Cs2AgHgBr6 (space group #139) by r²SCAN -> intrinsic coherence length ξ_0 from r²SCAN 343 nm, intrinsic London penetration depth calculated with r²SCAN 145 nm, electron–phonon coupling constant times mean square phonon energy in r2SCAN 49 meV², r2SCAN logarithmically averaged phonon energy ħω_log 7.0 meV
Zr5NiSb3 (space group #193) by r²SCAN -> intrinsic coherence length ξ_0 from r²SCAN 365 nm, intrinsic London penetration depth calculated with r²SCAN 76 nm, electron–phonon coupling constant times mean square phonon energy 144 meV², r2SCAN logarithmically averaged phonon energy ħω_log 15.6 meV